Calculated properties

Compound  Symmetry  System  Method  Remark  Result
NiSi2  Fm-3m  vacancy of Si  DFT-r2SCAN  not checked against measurements  relaxation volume -8.7 Å^3; formation energy sensitivity to equibiaxial tensile strain in the (001) plane, ∂E$_{form}$/∂ε 54 meV/%; dE_f/dε (uniaxial stress ∥ [100], tensile ε > 0) 16 meV/%
gas-phase reaction Sc(Me-amd)Cp2 → Sc(Me-amd)Cp + Cp  -  Me-amd: N,N'-dimethylacetamidinate  a collision-limit estimate on ωB97M-V//PBE0-D3(BJ) with Lindemann falloff  not checked against measurements  decadic logarithm of the maximum rate coefficient in s⁻¹ at 300 °C in 100 Pa of N$_{2}$ -16.0
gas-phase dissociative ionization e⁻ + c-C4H2F4 → C4HF4⁺ (SMILES FC1(F)[C]=CC1(F)F) (rearranged) + H + 2 e⁻  -  parent molecule: 3,3,4,4-tetrafluorocyclobutene  CCSD(T)//ωB97X-D3(BJ)  -  thermochemical reaction threshold ΔE(0 K) 12.78 eV
am-SiO$_{2}$ with a surface OH concentration of 4.1 per nm²  -  O atom (in C8H20HfO4; bonded to C and Hf; one of 3 alike) of reacted Hf(OEt)4 (split into C6H15HfO3 (on O) and C2H5O (on Si)), areal coverage of 0.34 per square nanometer  PBEsol ΔSCF on r2SCAN+rVV10 geometries  its lab check passed, but had no case like this; one small patch, and a learned potential made the glass; the surface is metastable, as it has a lower form; other products may be lower  E$_{B}$(O 1s) (adsorbate-free surface E$_{vac}$ = 0, calibrated to one experimental line) 536.41 eV; ΔBE(O 1s) vs. the substrate peak -1.75 eV